Simulation summary

Formula & System & Method & e²qQ/h of ²⁷Al [MHz] & Voronoi atomic spin population ρ [electrons] \\
\hline
w-AlN & Si atom occupying an Al lattice site next to a Zr atom occupying an Al lattice site, charge +1, spin 1/2, about C1 symmetry, nucleus: Al with 4 N at 1.88 to 1.90 Å, 3.28 Å from the atom with the most spin & r2SCAN on HSE06 geometries & -1.71 & 0.009 \\